DFT results

Task: estimate the DFT (PBEsol) result for SnGe3 (P-3m1) ((0001)-plane biaxial strain: +4.5%, cell clamped out of plane) (remark: without LO-TO splitting).
Answer: top optical phonon 248 cm-1

Q: What does PET-MAD-S 1.6 (machine-learned potential) give for AlCuPt2 (I-4m2) (remark: without LO-TO splitting)?
A: The top optical phonon is 239 cm-1.

Q: What does SevenNet-l3i5 (machine-learned potential) give for Sn3TiO6 (P4/mmm) (remark: without LO-TO splitting)?
A: The top optical phonon is 737 cm-1.

Q: What does DFT (PBE) give for Be2RbBO3F2 (R32) (remark: without LO-TO splitting)?
A: The top optical phonon is 1269 cm-1.